Calculated properties

reactant complex of the gas-phase abstraction Cu(dmap)2 + H → Cu(CH3N(CH3)CHCH(CH3)O)(dmap) + H2, singlet; dmap: 1-dimethylamino-2-propoxide by ωB97X-D3(BJ) → C–H separation for the bond that undergoes scission in the reaction 1.10 Å, C–H Mayer BO (bond cleaved in the reaction) 0.91, hydrogen–hydrogen distance for the bond formed by the reaction 2.07 Å, H–H Mayer bond order (bond formed in the reaction) 0.00
the gas-phase abstraction Ru(cymene)(chd) + H → Ru(cyclo[CH2CHCHCHCHCH])(cymene) + H2, chd: 1,3-cyclohexadiene, cymene: p-cymene by ωB97X-D3(BJ) → R_C–H (reacting bond in reactant 1) 1.11 Å, Mayer bond order (MBO) of the reactive C–H bond in the first reactant 0.93, q(Ru) (Hirshfeld, reactant 1) 0.32 e, Hirshfeld partial charge on C at the reaction center of the first reactant -0.08 e
gaseous CHClBrI⁻, doublet, in loosely held pieces, anion of: bromochloroiodomethane by ωB97X-D3(BJ) → interatomic distance d(C-H) 1.093 Å, interatomic distance d(C-Cl) 1.700 Å, interatomic distance d(C-Br) 1.862 Å, interatomic distance d(C-I) 3.759 Å
reactant adduct of the vapor-phase abstraction step Ga(CH₃)₃ + H → Ga(CH₂)(CH₃)₂ + H₂, doublet state by ωB97X-D3(BJ) → C–H separation for the bond that undergoes scission in the reaction 1.09 Å, C–H Mayer BO (bond cleaved in the reaction) 0.96, hydrogen–hydrogen distance for the bond formed by the reaction 3.06 Å, H–H Mayer bond order (bond formed in the reaction) 0.00
saddle point of the gas-phase SiCl(CH₃)₃ + Si(O)(OSiH₃)₃ → SiCl(CH₂)(CH₃)₂ + Si(OH)(OSiH₃)₃ reaction, doublet path; second reactant: a molecular model of a non-bridging oxygen, which is an Si-O radical; surface modeled: silica by ωB97X-D3(BJ) → d(C–H) of the breaking bond 1.18 Å, bond order (Mayer) of the C–H bond undergoing cleavage 0.74, bond-forming O···H distance 1.40 Å, Mayer bond order of the developing oxygen–hydrogen bond 0.24
gaseous CH2F, name: fluoromethyl radical by ωB97X-D3(BJ) → distance from central C to ligand H 1.083 Å, interatomic distance d(C-F) 1.339 Å, F–C–H angle 115 deg, H–C–H interatomic angle 125 deg
the gas-phase abstraction Ru(EtCp)2 + OH → Ru(cyclo[C(CHCH3)CHCHCHCH])(EtCp) + H2O by ωB97X-D3(BJ) → R_C–H (reacting bond in reactant 1) 1.10 Å, Mayer bond order (MBO) of the reactive C–H bond in the first reactant 0.94, q(Ru) (Hirshfeld, reactant 1) 0.30 e, Hirshfeld partial charge on C at the reaction center of the first reactant -0.07 e
gas-phase abstraction Si(CH3)3(N(CH3)2) + CH3 → Si(CH2)(CH3)2(N(CH3)2) + CH4 by ωB97X-D3(BJ) → length of the newly formed C–H bond in the second product 1.10 Å, second-product Mayer bond order for the newly created C–H bond 1.00, Hirshfeld charge on C in the second product -0.17 e
transition state of the gas-phase abstraction Ir(MeCp)(chd) + H → Ir(cyclo[C(CH2)CHCHCHCH])(chd) + H2, doublet path; chd: 1,3-cyclohexadiene by ωB97X-D3(BJ) → d(C–H) of the breaking bond 1.31 Å, bond order (Mayer) of the C–H bond undergoing cleavage 0.54, incipient H–H bond length 0.98 Å, H-H Mayer bond order (forming bond) 0.46
gas-phase abstraction Ru(EtCp)(dmpd) + CH3 → Ru(cyclo[C(CH2CH2)CHCHCHCH])(dmpd) + CH4, dmpd: 2,4-dimethylpentadienyl by ωB97X-D3(BJ) → R_C–H (reacting bond in reactant 1) 1.10 Å, Mayer bond order (MBO) of the reactive C–H bond in the first reactant 0.97, q(Ru) (Hirshfeld, reactant 1) 0.34 e, Hirshfeld partial charge on C at the reaction center of the first reactant -0.12 e
vapor-phase conversion of Zn(C₂H₅)₂ and OH into Zn(CH₃CH)(C₂H₅) and H₂O by an abstraction mechanism by ωB97X-D3(BJ) → R_C–H (reacting bond in reactant 1) 1.11 Å, Mayer bond order (MBO) of the reactive C–H bond in the first reactant 0.94, q(Zn) (Hirshfeld, reactant 1) 0.48 e, Hirshfeld partial charge on C at the reaction center of the first reactant -0.26 e
gas-phase abstraction Ir(MeCp)(chd) + OH → Ir(cyclo[CH2CHCHCHCHCH])(MeCp) + H2O, chd: 1,3-cyclohexadiene by ωB97X-D3(BJ) → R_C–H (reacting bond in reactant 1) 1.11 Å, Mayer bond order (MBO) of the reactive C–H bond in the first reactant 0.93, q(Ir) (Hirshfeld, reactant 1) 0.15 e, Hirshfeld partial charge on C at the reaction center of the first reactant -0.08 e
gaseous CHI2, name: diiodomethyl radical by ωB97X-D3(BJ) → interatomic distance d(C-H) 1.079 Å, distance from central C to ligand I 2.026 Å, H–C–I angle 119 deg, I–C–I interatomic angle 122 deg
gaseous CH3C(CH3)NH by PBE0-D3(BJ) → carbon-hydrogen bond length 1.09 Å, C-C distance 1.50 Å, carbon-nitrogen bond length 1.27 Å, nitrogen-hydrogen bond length 1.02 Å
transition state of the gas-phase abstraction Ru(cymene)(chd) + H → Ru(cyclo[C(CH(CH3)2)CHCHC(CH2)CHCH])(chd) + H2, doublet path; chd: 1,3-cyclohexadiene, cymene: p-cymene by ωB97X-D3(BJ) → d(C–H) of the breaking bond 1.31 Å, bond order (Mayer) of the C–H bond undergoing cleavage 0.53, incipient H–H bond length 0.98 Å, H-H Mayer bond order (forming bond) 0.46
gas-phase abstraction TS for Hf(CH₃O)₄ + H → Hf(CH₃O)₃(HCHO) + H₂, on the doublet potential energy surface by ωB97X-D3(BJ) → d(C–H) of the breaking bond 1.31 Å, bond order (Mayer) of the C–H bond undergoing cleavage 0.56, incipient H–H bond length 1.00 Å, H-H Mayer bond order (forming bond) 0.43
gas-phase abstraction Ir(MeCp)(chd) + Cl → Ir(cyclo[C(CH2)CHCHCHCH])(chd) + HCl, chd: 1,3-cyclohexadiene by ωB97X-D3(BJ) → R_C–H (reacting bond in reactant 1) 1.10 Å, Mayer bond order (MBO) of the reactive C–H bond in the first reactant 0.96, q(Ir) (Hirshfeld, reactant 1) 0.15 e, Hirshfeld partial charge on C at the reaction center of the first reactant -0.11 e
gas-phase abstraction Al(CH3CH(CH3)O)(CH3)2 + CH3 → Al(CH3CH(CH3)O)(CH2)(CH3) + CH4 by ωB97X-D3(BJ) → R_C–H (reacting bond in reactant 1) 1.10 Å, Mayer bond order (MBO) of the reactive C–H bond in the first reactant 0.93, q(Al) (Hirshfeld, reactant 1) 0.61 e, Hirshfeld partial charge on C at the reaction center of the first reactant -0.31 e
reactant complex of the gas-phase abstraction Ir(acac)(CO)2 + H → Ir(CH3C(O)CHC(CH2)O)(CO)2 + H2, doublet; acac: acetylacetonate by ωB97X-D3(BJ) → C–H separation for the bond that undergoes scission in the reaction 1.10 Å, C–H Mayer BO (bond cleaved in the reaction) 0.95, hydrogen–hydrogen distance for the bond formed by the reaction 4.55 Å, H–H Mayer bond order (bond formed in the reaction) 0.00
reactant complex of the gas-phase abstraction Ni(dmap)2 + OH → Ni(CH3N(CH3)CHCH(CH3)O)(dmap) + H2O, doublet; dmap: 1-dimethylamino-2-propoxide by ωB97X-D3(BJ) → C–H separation for the bond that undergoes scission in the reaction 1.10 Å, C–H Mayer BO (bond cleaved in the reaction) 0.89, d(O–H) for the bond formed by the reaction 2.47 Å, Mayer bond order of the O–H bond formed in the reaction 0.00
the gas-phase abstraction Ru(CH2CHCHCH2)(PhEt) + OH → Ru(cyclo[C(CH2CH2)CHCHCHCHCH])(CH2CHCHCH2) + H2O, PhEt: ethylbenzene by ωB97X-D3(BJ) → R_C–H (reacting bond in reactant 1) 1.10 Å, Mayer bond order (MBO) of the reactive C–H bond in the first reactant 0.97, q(Ru) (Hirshfeld, reactant 1) 0.32 e, Hirshfeld partial charge on C at the reaction center of the first reactant -0.12 e
the gas-phase abstraction Rh(Me-amd)(CO)2 + H → Rh(CH3NC(CH2)NCH3)(CO)2 + H2, Me-amd: N,N'-dimethylacetamidinate by ωB97X-D3(BJ) → R_C–H (reacting bond in reactant 1) 1.10 Å, Mayer bond order (MBO) of the reactive C–H bond in the first reactant 0.94, q(Rh) (Hirshfeld, reactant 1) 0.22 e, Hirshfeld partial charge on C at the reaction center of the first reactant -0.10 e
the gas-phase abstraction Al(C2H5)3 + CH3 → Al(CH3CH)(C2H5)2 + CH4 by ωB97X-D3(BJ) → R_C–H (reacting bond in reactant 1) 1.11 Å, Mayer bond order (MBO) of the reactive C–H bond in the first reactant 0.90, q(Al) (Hirshfeld, reactant 1) 0.57 e, Hirshfeld partial charge on C at the reaction center of the first reactant -0.26 e
transition state of the gas-phase abstraction Pt(MeCp)(CH3)3 + CH3 → Pt(MeCp)(CH2)(CH3)2 + CH4, on the doublet potential energy surface by ωB97X-D3(BJ) → d(C–H) of the breaking bond 1.31 Å, bond order (Mayer) of the C–H bond undergoing cleavage 0.56, bond-forming C···H distance 1.39 Å, Mayer bond order of the developing carbon–hydrogen bond 0.49
gas-phase abstraction Hf(N(CH3)2)4 + H → Hf(CH3NCH2)(N(CH3)2)3 + H2 by ωB97X-D3(BJ) → R_C–H (reacting bond in reactant 1) 1.10 Å, Mayer bond order (MBO) of the reactive C–H bond in the first reactant 0.95, q(Hf) (Hirshfeld, reactant 1) 0.70 e, Hirshfeld partial charge on C at the reaction center of the first reactant -0.07 e
transition state of the gas-phase abstraction Ru(dmpd)2 + CH3 → Ru(CH3C(CH2)CHC(CH2)CH2)(dmpd) + CH4, doublet path; dmpd: 2,4-dimethylpentadienyl by ωB97X-D3(BJ) → d(C–H) of the breaking bond 1.29 Å, bond order (Mayer) of the C–H bond undergoing cleavage 0.56, bond-forming C···H distance 1.41 Å, Mayer bond order of the developing carbon–hydrogen bond 0.49
reactant complex of the gas-phase abstraction Ru(C2H5)Cp(CO)2 + H → Ru(C2H4)Cp(CO)2 + H2, doublet state by ωB97X-D3(BJ) → C–H separation for the bond that undergoes scission in the reaction 1.11 Å, C–H Mayer BO (bond cleaved in the reaction) 0.96, hydrogen–hydrogen distance for the bond formed by the reaction 5.46 Å, H–H Mayer bond order (bond formed in the reaction) 0.00
the product complex of the gas-phase reaction CH3CH2SH + Si(O)(OSiH3)3 → CH2CH2SH + Si(OH)(OSiH3)3, doublet; second reactant: a molecular model of a non-bridging oxygen, which is an Si-O radical; surface modeled: silica by ωB97X-D3(BJ) → C–H separation for the bond that undergoes scission in the reaction 3.10 Å, C–H Mayer BO (bond cleaved in the reaction) 0.00, d(O–H) for the bond formed by the reaction 0.97 Å, Mayer bond order of the O–H bond formed in the reaction 0.89
gas-phase abstraction TS for Pt(CH₃)₂(CO)₂ + H → Pt(CH₂)(CH₃)(CO)₂ + H₂, on the doublet potential energy surface by ωB97X-D3(BJ) → d(C–H) of the breaking bond 1.34 Å, bond order (Mayer) of the C–H bond undergoing cleavage 0.49, incipient H–H bond length 0.96 Å, H-H Mayer bond order (forming bond) 0.47
vapor-phase conversion of SiH₃N(CH₃)₂ and CH₃ into SiH₃N(CH₂)(CH₃) and CH₄ by an abstraction mechanism by ωB97X-D3(BJ) → length of the newly formed C–H bond in the second product 1.10 Å, second-product Mayer bond order for the newly created C–H bond 1.00, Hirshfeld charge on C in the second product -0.17 e
transition state of the gas-phase abstraction Ir(EtCp)(chd) + OH → Ir(cyclo[CH2CHCHCHCHCH])(EtCp) + H2O, doublet path; chd: 1,3-cyclohexadiene by ωB97X-D3(BJ) → d(C–H) of the breaking bond 1.41 Å, bond order (Mayer) of the C–H bond undergoing cleavage 0.49, bond-forming O···H distance 1.20 Å, Mayer bond order of the developing oxygen–hydrogen bond 0.48
the gas-phase abstraction Ta((CH3)3CN)(N(CH3)2)3 + H → Ta(CH3C(CH2)(CH3)N)(N(CH3)2)3 + H2 by ωB97X-D3(BJ) → R_C–H (reacting bond in reactant 1) 1.10 Å, Mayer bond order (MBO) of the reactive C–H bond in the first reactant 0.96, q(Ta) (Hirshfeld, reactant 1) 0.67 e, Hirshfeld partial charge on C at the reaction center of the first reactant -0.12 e